TiPtS3Te, sheet
functional: WC
remark: doubtful
vacuum work function: 4.51 eV

tetragonal Ti2NbN3 (I4/mmm), (001) facet, 19.2 Å thick
functional: DFT-LDA
vacuum work function: 3.59 eV

orthorhombic CrGeTe2 (Pnnm), (001) facet, 8.1 Å thick
functional: DFT-LDA
vacuum work function: 4.51 eV

TiN (titanium nitride), (001) facet, 6.3 Å thick
functional: DFT-LDA
vacuum work function: 3.35 eV
experiment: TiN (Fm-3m): work function = 3.74 eV

Ag (silver), (111) facet, 12.0 Å thick
functional: AM05
vacuum work function: 4.42 eV
experiment: work function = 4.5 eV (single crystal, (111) face, 298 K, UPS secondary electron cutoff)

Zr2Sn2S5Se3, sheet
functional: GGA-PBE
remark: doubtful
vacuum work function: 6.01 eV

MgAg3, (111) film, approx. thickness 9 Å, Cd instead of the outermost Ag
functional: GGA-PBEsol
vacuum work function: 4.26 eV

tetragonal ordered Si1.5Ge0.5C (I-4m2), (100) facet, 9.8 Å thick
functional: GGA-PBE
vacuum work function: 4.48 eV

monoclinic YNbSe4 (P2/m), sheet, layer number N = 1
functional: optB88-vdW
vacuum work function: 5.96 eV

rhombohedral Ge2SiC (R3m), (11-20) facet, 5.3 Å thick
functional: rSCAN
vacuum work function: 4.70 eV

δ-titanium hydride, (110) facet, 10.8 Å thick
functional: RPBE
vacuum work function: 2.54 eV

rhombohedral NiSO (R3m), sheet, 2 layers thick
functional: PBE+D2
remark: doubtful
vacuum work function: 5.39 eV

NbWTe2S2, sheet
functional: GGA-PBE
vacuum work function: 4.89 eV

rhombohedral antimony (R-3m), (11-20) facet, 4.4 Å thick
functional: DFT-LDA
vacuum work function: 4.38 eV
experiment: Sb (R-3m): work function = 4.7 eV

Te (tellurium), (0001) film, approx. thickness 12 Å, Se instead of the outermost Te
functional: PW91
remark: doubtful
vacuum work function: 5.85 eV

Sb2SSeTe, neutral Se-on-Sb antisite (next to 3 S and 3 Se) in a sheet, 35-atom cell
functional: GGA-PBEsol
remark: doubtful
vacuum work function: 5.42 eV

CaSi2, (11-20) film, about 8 Å thick
functional: GGA-PBEsol
vacuum work function: 3.87 eV

trigonal Pd2AuSn2 (P3m1), (11-20) facet, 8.9 Å thick
functional: WC
vacuum work function: 4.52 eV

ordered Sb2S1.5Te1.5, substitutional I impurity at the Te site (I_Te) (site 1 of 3) in a sheet, 1 in every 6 substituted
functional: HSE
remark: doubtful
vacuum work function: 4.97 eV

rock-salt scandium nitride (Fm-3m), (001) facet, 11.2 Å thick
functional: GGA-PBEsol
vacuum work function: 3.58 eV

AgSe (F-43m), (110) surface, 14.8 Å film
functional: r2SCAN+D3(BJ)
vacuum work function: 6.04 eV

monoclinic CoPtSi2 (P2_1), (001) facet, 4.7 Å thick
functional: GGA-PBE
vacuum work function: 5.04 eV

SrB6 (Pm-3m), (110) surface, 5.9 Å film
functional: GGA-PBEsol
remark: doubtful
vacuum work function: 4.89 eV
experiment: SrB6 (Pm-3m): work function = 2.67 eV (thermionic emitter)

CaMnBi2 (P4/nmm), (100) surface, 9.0 Å film
functional: GGA-PBEsol
remark: not the ground state
vacuum work function: 3.63 eV